Calculated properties

We ran BLYP on the (101) facet of tetragonal ZnAl2Se4 (I-42m) (9.7-Å-thick slab) and found that its ionization potential is 5.66 eV.
We ran PET-MAD-S 1.6 (machine-learned potential) on hexagonal Mo2GaB (P6_3/mmc) and found that its energy of formation is -0.26 eV per atom.